Calculated properties

AgHS (C2/m), neutral O interstitial, 24-atom cell, from the pure elements | hybrid DFT (HSE06) (remark: doubtful: it includes the strain energy of another functional's geometry) | energy of formation: -0.51 eV
Ca₄Au₃Sb (I4/mmm, #139), Pt substituting for Au (Pt_Au) (14-fold site), 1 out of 12 | r2SCAN+rVV10 (remark: doubtful: it includes the strain energy of another functional's geometry) | substitution energy E_sub: 0.14 eV
Ta₃Sn (P4/mmm, #123), neutral Sn vacancy (V_Sn), 32-atom supercell, Ta-rich conditions | rVV10 (remark: doubtful: it includes the strain energy of another functional's geometry) | energy of formation: 2.65 eV
SrCuInS₃ (Cmcm, #63) | r2SCAN+SOC | calculated max. energy gap near EF: 0.841 eV | calculated energy of the lowest unoccupied state relative to the highest occupied state: 0.841 eV
TaW2S3Se3 (Cm) | mBEEF | average DOS within approximately ±0.2 eV of the Fermi level: 0.323 states/eV per atom
Y₂PtAl (P4/mmm, #123), neutral Y-on-Al antisite (Y_Al), 32-site supercell | DFT (r2SCAN) | average displacement of first-nearest-neighbor atoms away from the defect site: 0.015 angstrom | largest displacement of a host atom: 0.165 angstrom
Sc₅AgSe₈ (I4̄m2, #119), Al substituting for Sc (Al_Sc) (4-fold site), 1 out of 10 | r2SCAN-L (remark: doubtful: it includes the strain energy of another functional's geometry) | substitution energy E_sub: 1.84 eV
Ni₂Co₅Ru₃ (Amm2, #38) | DFT (PBEsol) | average volume per atom: 11.2 Å3/atom
Cr₂MnZnF₈ (C2/m, #12), (1 0 0) slab, 6.8 Å thick film | hybrid DFT (HSE06) (remark: not the ground state) | calculated energy band gap: 1.54 eV
GaAl6PAs6 (R3m), neutral P interstitial, 42-atom cell, from the pure elements | DFT (PBEsol) | energy of formation: 2.43 eV
CdAlCl₄ (P1̄, #2) | HSE06+D3 | average volume per atom: 29.3 Å3/atom
CaCu₄Zn₄ (I4/m, #87), (1 0 1) slab, 11.4 Å thick film | HSE03 | average DOS within approximately ±0.2 eV of the Fermi level: 0.379 states/eV per atom
gray Se, Cu at a substitutional site (Cu_Se), doped with 3.7% copper | r2SCAN+rVV10 | cell length c: 4.991 angstrom | average bond length at the dopant site (2 nearest neighbors): 2.417 angstrom | change in average atomic volume: -3.661 %
Ba₄Ru₄As₃P (I4mm, #107) | DFT (PBEsol) | ΔHf: -0.73 eV per atom
Sc₅Te₃ (P3̄1m, #162), In substituting for Sc (In_Sc) (5-fold site), 1 out of 30 | DFT (r2SCAN) | unit cell dimension a: 8.548 angstrom | cell length c: 5.818 angstrom | change in average atomic volume: 1.303 %
NbRh (Pmma), Hf substituting for Nb (site 2 of 2), 1 in 12 | r2SCAN+SOC | average DOS within approximately ±0.4 eV of the Fermi level: 0.853 states/eV per atom
Zr2AlN (R-3m), neutral Al-on-Zr antisite, 52-atom cell | DFT (PBEsol) | average DOS within approximately ±0.4 eV of the Fermi level: 0.393 states/eV per atom
CaV2O4 (Cmcm), Ti substituting for V, 1 in 12 | DFT (r2SCAN) | substitution energy E_sub: -0.98 eV
NiPt₂I₉ (P321, #150) | MACE-MPA-0 (machine-learned potential) (remark: doubtful: the cell and its end members may not have kept one structure) | enthalpy of mixing ΔH_mix from the P321 end members PtI₃ and NiI₃: -17.81 meV/atom
TiCoNiCu (P4mm, #99) | PBEsol+SOC | average DOS within approximately ±0.2 eV of the Fermi level: 0.492 states/eV per atom | highest spin magnetic moment among all atomic sites: 0.278 Bohr magnetons | highest atom-resolved orbital moment mL in absolute value: 0.013 Bohr magnetons
Pd6CuGa5 (P2/m), (001) surface, 18.4 Å film | HSE12s | calculated energy band gap: 0.00 eV
Zr6Sn2O (P4/mnc), neutral Sn vacancy, 36-atom cell, from the pure elements | DFT (r2SCAN) | energy of formation: 4.06 eV
Sr3GeO (Pnma), Si substituting for Ge, 1 in 8 | DFT (PBEsol) | calculated max. energy gap near EF: 0.305 eV | calculated energy of the lowest unoccupied state relative to the highest occupied state: 0.305 eV
ZrCuGe (P4/nmm), (001) surface, 6.7 Å film | DFT (PBEsol) | work function: 3.55 eV
Zr₃FeAl₃Si₂ (P6̄2m, #189) | DFT (PBEsol) | bulk modulus: 140 GPa
TaNb₂Mo₄W₄ (C2/m, #12) | MACE-MPA-0 (machine-learned potential) | ΔHf: -0.09 eV per atom
BaZn₂Si₂ (I4/mmm, #139), (1 0 0) slab, 4.4 Å thick film | DFT (PBEsol) | surface energy per unit area: 0.90 J/m^2
Ca₂Rh₂Sb (C2/c, #15) | PET-OMat-S (machine-learned potential) | minimum optical phonon frequency ω_min at the Γ point (imaginary modes negative): 79.97 1/cm
NiPt (C2/m, #12), Zn substituting for Ni (Zn_Ni) (next to 4 Ni and 8 Pt), 1 out of 16 | hybrid DFT (HSE06) (remark: doubtful: the cells may be in different spin or electronic states, so their differences needn't come from the stated change) | average DOS within approximately ±0.4 eV of the Fermi level: 0.324 states/eV per atom | electron spin polarization in an energy window around EF: -19.15 % | total magnetization of the cell: 18.41 Bohr magnetons | highest spin magnetic moment among all atomic sites: 1.316 Bohr magnetons
ZrNbNO₃ (P2₁, #4), neutral O vacancy (V_O) (next to 2 Nb and 1 Zr), 24 atoms per supercell, pure elements as reference | r2SCAN+D3(BJ) (remark: doubtful: it includes the strain energy of another functional's geometry) | energy of formation: 5.91 eV
La₂AsSb (P6₃/mmc, #194) | rev-vdW-DF2 | average DOS within approximately ±0.4 eV of the Fermi level: 0.277 states/eV per atom
CaMnCl₆ (C2, #5) | DFT (LDA) (remark: doubtful: it includes the strain energy of another functional's geometry) | ΔHf: -1.65 eV per atom